First-principles data

According to AM05, Bi3Sb3WO12 (R3) has a reciprocal of the direction-averaged inverse hole effective mass of 1.143 m₀ and a mixing energy relative to Bi6WO12 and Sb6WO12 in the R-3 structure of 11.46 meV atom⁻¹.
At the DFT-PBEsol level, triclinic ordered BaAl0.5Ga1.5O4 (P1) shows a reciprocal of the direction-averaged inverse hole effective mass of 1.630 m₀, an isotropic shear modulus μ (Hill approximation) of 33.87 GPa, a polycrystalline Young's modulus (Hill) of 89.14 GPa, a highest Γ-point phonon frequency of the simulation cell of 840.3 cm^-1, a mixing energy relative to BaAl2O4 and BaGa2O4 in the Ama2 structure of 2.856 meV atom⁻¹ and a ν_H of 0.316.